DFT results

Calculations on ScHf2B6 [P6/mmm] with WC yield a density of states within about 0.2 eV of the Fermi level of 0.163 states/eV per atom.
Calculations on orthorhombic Ca₃MgO₄ [#65] (+1.6% strain applied along the [001] axis) with rigid-ion Morse (force field) yield an energy relative to the unstrained cell of 1.418 meV/atom and a uniaxial stress, positive in tension of 2.222 GPa.
With AM05, we obtain for orthorhombic copper zinc silicon sulfide (+0.75% strain applied along the [001] axis) an energy relative to the unstrained cell of 0.482 meV/atom and a uniaxial stress, positive in tension of 1.049 GPa.
Calculations on orthorhombic AuAlSe₂ [#49] with vdW-DF3-opt1 yield a formation energy of -0.53 eV per atom.